InSnI₃ (R3̄, rhombohedral); r²SCAN+rVV10; enthalpy of formation: -0.5 eV atom⁻¹
wurtzite-stannite copper zinc silicon selenide; r²SCAN; enthalpy of formation: -0.5 eV atom⁻¹
Ru₂ZrGa (P4/mmm, tetragonal); r²SCAN; enthalpy of formation: -0.6 eV atom⁻¹
Rb₂CaCdF₆ (P4/mbm, tetragonal); r²SCAN; enthalpy of formation: -3.2 eV atom⁻¹
hafnium diantimonide (I4/mcm, tetragonal); r²SCAN+rVV10; enthalpy of formation: -0.5 eV atom⁻¹
In₄Nb₃O₆ (P6̄m2, hexagonal); r²SCAN+rVV10; enthalpy of formation: -1.9 eV atom⁻¹
Pt2Te3 (R-3m); r²SCAN+D4; enthalpy of formation: -0.4 eV atom⁻¹
ZnAl₂As₂Te (Pca2₁, orthorhombic); r²SCAN; enthalpy of formation: -0.6 eV atom⁻¹
Sr₈Ca₇AgO₁₆ (C2/m, monoclinic); r²SCAN0; enthalpy of formation: -2.8 eV atom⁻¹
Ag₂Al₂Se₃S (C2, monoclinic); r²SCANh; enthalpy of formation: -0.8 eV atom⁻¹
germanium disulfide (I4̄2d, tetragonal); r²SCAN; enthalpy of formation: -0.4 eV atom⁻¹; vs experiment: GeS2 (phase not stated): formation enthalpy -125.4 kJ/mol, or -0.4332 eV/atom (298 K)
PbBiAl2O5F (P42/m); r²SCAN; enthalpy of formation: -2.4 eV atom⁻¹
(As₄S₅)(S₈)₃ (P1, triclinic); r²SCAN+rVV10; enthalpy of formation: 0.0 eV atom⁻¹
Sr₂ZnN₂ (I4/mmm, tetragonal); r²SCAN+rVV10; enthalpy of formation: -0.8 eV atom⁻¹
Y2Zr4C3N3 (P3m1); r²SCAN; enthalpy of formation: -1.5 eV atom⁻¹
KCa₃Pb₃Cl₁₃ (R3, rhombohedral); r²SCAN; enthalpy of formation: -2.1 eV atom⁻¹
La₅Sn₃Se (P6₃/mcm, hexagonal); r²SCAN+rVV10; enthalpy of formation: -1.3 eV atom⁻¹
Ni₇AlP (Pmmm, orthorhombic); LDA; enthalpy of formation: -0.4 eV atom⁻¹
CaY4N4 (I4/m); r²SCAN; enthalpy of formation: -1.6 eV atom⁻¹
BaCa(O2)2 (C2/m); HSE06; enthalpy of formation: -1.9 eV atom⁻¹
TiGe2O6 (Pnnm); r²SCAN; enthalpy of formation: -2.3 eV atom⁻¹
WSi2 (Cccm); r²SCAN; enthalpy of formation: -0.3 eV atom⁻¹; vs experiment: WSi2 (tetragonal, I4/mmm): formation enthalpy -22.4 kcal/mol
Lu₆PdCl₁₀ (P1̄, triclinic); r²SCAN; enthalpy of formation: -2.0 eV atom⁻¹
RbLaO(CO₃) (P6̄m2, hexagonal); PBEsol; enthalpy of formation: -2.4 eV atom⁻¹